Calculated properties

Compound & Space group & System & Theory & Result \\
\hline
Sn$_{2}$Co$_{4}$VTi & P4/mmm & - & r2SCAN+rVV10 & mean density of states in a window of roughly ±0.4 eV centred on E$_{F}$ 0.352 states/eV per atom; spin polarization near the Fermi level 96.08 %; maximum site-projected spin moment 1.204 Bohr magnetons \\
ordered Mg$_{0.5}$Zn$_{0.5}$SiN$_{2}$ & P2$_{1}$ & neutral V$_{N}$ defect (site 4 of 4), calculated in a cell of 32 atoms & HSE06@PBE & calculated widest band gap in the vicinity of the Fermi level 1.959 eV; calculated E$_{gap}$ (HOMO-LUMO) 1.234 eV; total spin moment per cell 1 Bohr magnetons; maximum site-projected spin moment 0.142 Bohr magnetons \\